First-principles data

| formula | case | functional | remark | threshold defect concentration (lowering the lattice thermal conductivity at 300 K by 10%) [cm⁻³] | threshold defect concentration (lowering the lattice thermal conductivity at 300 K by 50%) [cm⁻³] |
|---|---|---|---|---|---|
| β-SiC | Li substitutional on C (LiC), +3 charge state, Li relaxes to an interstitial-like position next to the vacated site, phonon scattering by free carriers not included | HSE06 (partly with r2SCAN force constants) + T-matrix and Boltzmann transport | the same calculation in r2SCAN missed its lab check on dopants that give free carriers; the defect's scattering is probably a little low; may not be converged in the phonon mesh; from a small supercell, whose images affect the defect strongly | 2.4e+18 | 5e+19 |